compound & case & method & remark & activation energy from the adsorbed reactant [eV] \\
\hline
ligand loss from Rh(acac)(CH3C(O)CHC(CH2)O)* to give Rh(acac)* and CH3C(O)CHC(CH2)O* on Rh(100) & acac: acetylacetonate & rev-vdW-DF2 & this method missed its lab check; DFT didn't follow the whole path & 1.28 \\